Computed values

Within r2SCAN, Hf2TiN2 [Immm] is found to have a computed band gap of 0.00 eV.
Within r2SCAN+rVV10, Fm-3m NaBr(100) deposited on Fd-3m ZnAl2O4(100) is found to have a work of separation of 0.862 J/m², a shortest distance across of 2.17 Å and an interface dipole of -1.53 eV.